DFT-PBEsol predicts that a neutral Ni-on-Mg antisite defect in MgPt2Ni (No. 123) (supercell size: 32 atoms, reference: pure elements) has a defect formation energy of 1.5 eV.

DFT (LDA) gives a neutral Hf vacancy in Ba3YHf2O9 (P-3m1) (30-atom cell, from the pure elements) (remark: doubtful: it includes the strain energy of another functional's geometry) a defect formation energy of 18.8 eV.